First-principles data

At the vdW-DF3-opt2 level, CaAuZn3 (space group I4mm, no. 107) shows a density of states within about 0.2 eV of the Fermi level of 0.464 states/eV per atom. In experiments on NaMnAs (PbFCl type, P4/nmm) at ambient pressure, the ordered moment is 4.01 μB (for Mn, extrapolated to 0 K). At the PBEsol+SOC level, NaMnAs (space group P4/nmm, no. 129) (at 4.5 GPa) shows a density of states within about 0.2 eV of the Fermi level of 0.511 states/eV per atom, a largest spin moment on one atom of 1.634 μB and a largest orbital moment on one atom, in size of 0.026 μB. At the PBEsol level, L12 Pt3Sn (+5.4% shear strain between [110] and [001]) shows a density of states within about 0.2 eV of the Fermi level of 0.313 states/eV per atom, a mean Fermi velocity of 3.010 10⁵ m/s, an energy relative to the unstrained cell of 11.40 meV/atom and a shear stress of 4.365 GPa. According to LDA, ZrNbSi2 (space group P-6m2, no. 187) (at 5 GPa) has a density of states within about 0.2 eV of the Fermi level of 0.464 states/eV per atom and a mean Fermi velocity of 5.525 10⁵ m/s. According to LDA (VWN), Mg4In3Sn (space group P4/mmm, no. 123) (remark: doubtful) has a density of states within about 0.2 eV of the Fermi level of 0.419 states/eV per atom. At the v2-sregTM level, GaAlNBi (space group Pmn2_1, no. 31) (+2.4% biaxial strain in the (010) plane) shows a density of states within about 0.2 eV of the Fermi level of 0.311 states/eV per atom. At the LDA level, Sc3As2Se (space group P-3m1, no. 164) shows a density of states within about 0.2 eV of the Fermi level of 0.283 states/eV per atom. According to r2SCAN, indium metal (space group R-3m, no. 166) has a density of states within about 0.2 eV of the Fermi level of 0.457 states/eV per atom and a mean Fermi velocity of 12.58 10⁵ m/s. At the r2SCAN level, SmSF (space group P4/nmm) (at 4 GPa) shows a density of states within about 0.2 eV of the Fermi level of 0.776 states/eV per atom, a spin polarisation near the Fermi level of 99.28 % and a largest spin moment on one atom of 4.970 μB. At the r2SCAN level, an atomically thin sheet of tantalum(IV) sulfide shows a density of states within about 0.2 eV of the Fermi level of 0.767 states/eV per atom. At the r2SCAN level, TiNb2In (space group P4_2/mmc, no. 131) shows a density of states within about 0.2 eV of the Fermi level of 1.303 states/eV per atom. According to r2SCAN+SOC, LiScTaCoCu2Al3 (space group Pm, no. 6) (+0.8% biaxial strain in the (001) plane) has a density of states within about 0.2 eV of the Fermi level of 0.654 states/eV per atom.